When an O atom (bonded to 2 In and 1 Ga; 2.98 Å from the defect) at interstitial H (charge -1; as H on metal; nearest metals In at 1.9 Å, In at 2.3 Å, Ga at 3.0 Å, Ga at 3.1 Å and In at 3.2 Å) in amorphous indium-gallium oxide (2:1 In:Ga) is calculated with r2SCAN meta-GGA (remark: not checked against measurements; a learned potential made the glass; usually not the lowest form at this charge; without the cell's charged background, about 0.2 eV higher per unit of positive charge; with the core hole its sign may differ), the O 1s BE shift (initial state only) vs. mean O BE of the defect-free film is 0.10 eV and the O 1s binding energy shift in the initial-state approximation, relative to the same atom without the defect is -0.10 eV.
We ran r2SCAN meta-GGA on an O atom (bonded to 1 In and 2 Ga; 3.00 Å from the defect) at an O vacancy with one H 3.2 Å away (charge -1; as H on metal; the missing O was bonded to 1 In and 2 Ga; the metals nearest to the vacant site are In at 1.7 Å, Ga at 1.7 Å, Ga at 2.2 Å, Ga at 2.6 Å and Ga at 3.5 Å) in amorphous In-Ga oxide (In:Ga = 1:1) (remark: not checked against measurements; a learned potential made the glass; metals trap two of the electrons, and in HSE06 such forms are almost never as stable as charge +1; includes a lasting rearrangement of the glass; without the cell's charged background, about 0.2 eV higher per unit of positive charge; with the core hole its sign may differ) and found that its O 1s BE shift (initial state only) vs. mean O BE of the defect-free film is -0.56 eV and its O 1s binding energy shift in the initial-state approximation, relative to the same atom without the defect is -0.07 eV.
When an O atom (bonded to 1 In and 3 Ga; 3.92 Å from the defect) at an O vacancy (charge +2; the missing O was bonded to 1 In and 2 Ga; nearest metals Ga at 1.7 Å, Ga at 2.0 Å, In at 2.5 Å, Ga at 3.0 Å and Ga at 3.0 Å) in amorphous In-Ga oxide (In:Ga = 1:2) is calculated with r2SCAN meta-GGA (remark: not checked against measurements; a learned potential made the glass; without the cell's charged background, about 0.2 eV higher per unit of positive charge; with the core hole its sign may differ), the O 1s BE shift (initial state only) vs. mean O BE of the defect-free film is 0.39 eV and the O 1s binding energy shift in the initial-state approximation, relative to the same atom without the defect is 0.10 eV.
When an O atom (of a hydroxyl; neighbours In at 2.27 Å (which has 5 O), In at 2.28 Å (5 O), In at 2.29 Å (6 O); H at 0.967 Å; 0.97 Å from the defect) at interstitial H (charge +1; as a hydroxyl; nearest metals In at 2.5 Å, Ga at 2.6 Å, In at 2.7 Å, In at 2.7 Å and In at 2.7 Å) in amorphous In-Ga-Zn oxide (In:Ga:Zn = 3:1:1) is calculated with r2SCAN meta-GGA (remark: not checked against measurements; a learned potential made the glass; without the cell's charged background, about 0.2 eV higher per unit of positive charge; with the core hole its sign may differ), the O 1s BE shift (initial state only) vs. mean O BE of the defect-free film is 1.11 eV and the O 1s binding energy shift in the initial-state approximation, relative to the same atom without the defect is 1.85 eV.
When an O atom (bonded to 1 Ga and 3 Zn; to 1 Ga and 2 Zn without the defect; 3.25 Å from the defect) at an O vacancy with one H 2.2 Å away (charge -1; as H on metal; the missing O was bonded to 2 Ga and 2 Zn; the metals nearest to the vacant site are Ga at 1.4 Å, Ga at 1.6 Å, Zn at 2.1 Å, Zn at 2.6 Å and Zn at 2.7 Å) in amorphous gallium-zinc oxide (1:1 Ga:Zn) is calculated with r2SCAN meta-GGA (remark: not checked against measurements; a learned potential made the glass; metals trap two of the electrons; without the cell's charged background, about 0.2 eV higher per unit of positive charge; with the core hole its sign may differ), the O 1s BE shift (initial state only) vs. mean O BE of the defect-free film is 0.07 eV and the O 1s binding energy shift in the initial-state approximation, relative to the same atom without the defect is 0.23 eV.
When an O atom (of a hydroxyl; neighbours Zn at 2.17 Å (which has 4 O), In at 2.20 Å (5 O), In at 2.34 Å (3 O); H at 1.009 Å; 1.01 Å from the defect) at interstitial H (charge -1; as a hydroxyl; nearest metals Zn at 2.2 Å, In at 2.4 Å, In at 2.5 Å, In at 2.7 Å and In at 3.1 Å) in amorphous indium-zinc oxide (5:1 In:Zn) is calculated with r2SCAN meta-GGA (remark: not checked against measurements; a learned potential made the glass; the structure isn't a minimum in HSE06; it may ionize in a larger cell; metals trap two of the electrons, and in HSE06 such forms are almost never as stable as charge +1; includes a lasting rearrangement of the glass; without the cell's charged background, about 0.2 eV higher per unit of positive charge; with the core hole its sign may differ), the O 1s BE shift (initial state only) vs. mean O BE of the defect-free film is 0.76 eV and the O 1s binding energy shift in the initial-state approximation, relative to the same atom without the defect is 1.08 eV.
When an O atom (bonded to 2 Ga and 1 Zn; 2.65 Å from the defect) at an O vacancy holding two H (charge 0; as two H on metals; the missing O was bonded to 3 Ga; nearest metals Ga at 1.8 Å, Ga at 2.1 Å, Ga at 2.2 Å, Zn at 3.4 Å and Ga at 3.5 Å) in amorphous gallium-zinc oxide (2:1 Ga:Zn) is calculated with r2SCAN meta-GGA (remark: not checked against measurements; a learned potential made the glass; with the core hole its sign may differ), the O 1s BE shift (initial state only) vs. mean O BE of the defect-free film is 0.09 eV and the O 1s binding energy shift in the initial-state approximation, relative to the same atom without the defect is -0.03 eV.
When an O atom (neighbours In at 2.05 Å (which has 5 O), In at 2.08 Å (5 O), In at 2.13 Å (6 O); 2.53 Å from the defect) at an O vacancy with one H 2.7 Å away (charge -1; as H on metal; the missing O was bonded to 1 Ga and 2 Zn; the metals nearest to the vacant site are Ga at 1.4 Å, Zn at 1.8 Å, Ga at 2.9 Å, Zn at 3.4 Å and Ga at 3.7 Å) in low-density non-crystalline InGaZnO$_{4}$ (mass density 5.53 g/cm³) is calculated with r2SCAN meta-GGA (remark: not checked against measurements; a learned potential made the glass; metals trap two of the electrons, and in HSE06 such forms are almost never as stable as charge +1; without the cell's charged background, about 0.2 eV higher per unit of positive charge; with the core hole its sign may differ), the O 1s BE shift (initial state only) vs. mean O BE of the defect-free film is -0.38 eV and the O 1s binding energy shift in the initial-state approximation, relative to the same atom without the defect is -0.94 eV.
When an O atom (bonded to 3 Ga; 1.53 Å from the defect) at interstitial H (charge -1; as a hydroxyl; nearest metals Ga at 2.4 Å, Ga at 2.4 Å, Ga at 2.6 Å, Ga at 2.6 Å and Ga at 2.6 Å) in amorphous Ga2O3 is calculated with r2SCAN meta-GGA (remark: not checked against measurements; a learned potential made the glass; metals trap two of the electrons; includes a lasting rearrangement of the glass; without the cell's charged background, about 0.2 eV higher per unit of positive charge; with the core hole its sign may differ), the O 1s BE shift (initial state only) vs. mean O BE of the defect-free film is -0.24 eV and the O 1s binding energy shift in the initial-state approximation, relative to the same atom without the defect is 0.21 eV.
When an O atom (bonded to 4 Zn; 2.97 Å from the defect) at an O vacancy holding one H (charge -1; as H on metal; the missing O was bonded to 4 Zn; nearest metals Zn at 1.6 Å, Zn at 1.7 Å, Zn at 1.7 Å, Zn at 2.2 Å and Zn at 3.5 Å) in amorphous Ga-Zn oxide (Ga:Zn = 1:5) is calculated with r2SCAN meta-GGA (remark: not checked against measurements; a learned potential made the glass; metals trap two of the electrons, and in HSE06 such forms are almost never as stable as charge +1; without the cell's charged background, about 0.2 eV higher per unit of positive charge; with the core hole its sign may differ), the O 1s BE shift (initial state only) vs. mean O BE of the defect-free film is -0.12 eV and the O 1s binding energy shift in the initial-state approximation, relative to the same atom without the defect is -0.08 eV.
We ran r2SCAN meta-GGA on an O atom (bonded to 2 In and 2 Ga; 3.97 Å from the defect) at an O vacancy with one H 2.3 Å away (charge -1; as H on metal; the missing O was bonded to 1 In, 2 Ga and 1 Zn; the metals nearest to the vacant site are Ga at 1.6 Å, In at 1.7 Å, Ga at 2.5 Å, Zn at 2.6 Å and In at 3.7 Å) in non-crystalline In–Ga–Zn oxide with [In]:[Ga]:[Zn] = 1:2:1 (remark: not checked against measurements; a learned potential made the glass; metals trap two of the electrons, and in HSE06 such forms are almost never as stable as charge +1; without the cell's charged background, about 0.2 eV higher per unit of positive charge; with the core hole its sign may differ) and found that its O 1s BE shift (initial state only) vs. mean O BE of the defect-free film is -0.21 eV and its O 1s binding energy shift in the initial-state approximation, relative to the same atom without the defect is -0.17 eV.
We ran r2SCAN meta-GGA on an O atom (bonded to 3 In; 2.82 Å from the defect) at an O vacancy (charge 0; the missing O was bonded to 4 In; nearest metals In at 1.9 Å, In at 2.0 Å, In at 2.4 Å, In at 2.5 Å and In at 3.6 Å) in amorphous In2O3 (remark: not checked against measurements; a learned potential made the glass; it may ionize in a larger cell; with the core hole its sign may differ) and found that its O 1s BE shift (initial state only) vs. mean O BE of the defect-free film is -0.14 eV and its O 1s binding energy shift in the initial-state approximation, relative to the same atom without the defect is 0.29 eV.